Computed values

Compound; Space group; Theory; Remark; Energy relative to the composition-weighted average of Ti₃InN and Sc₃InN in their Pm3̄m forms [meV per atom]
Sc2TiInN; P4/mmm; optPBE-vdW; doubtful: the cell and its end members may not have kept one structure; 23.84